DFT results

Compound & Symmetry & Method & Result \\
\hline
In2AlSb3 & I-4m2 & r²SCAN+rVV10 & effective mass of holes in the a–b plane 0.29 m0; hole effective mass along c 0.36 m0 \\
K₃PrHo₂Te₆ & C2/m, No. 12 & r²SCAN+rVV10 & hole effective mass along the a axis 0.38 m0; hole effective mass along the b axis 0.38 m0; hole effective mass mh* normal to the (001) plane 2.2 m0 \\
RaCoCl4 & I41/amd & r²SCAN+U+rVV10 & effective mass of holes in the a–b plane 17 m0; hole effective mass along c 3.6 m0 \\
Cs2PbTa2O7 & Imm2 & r2SCAN & hole effective mass along the a axis 1.3 m0; hole effective mass along c 1.3 m0 \\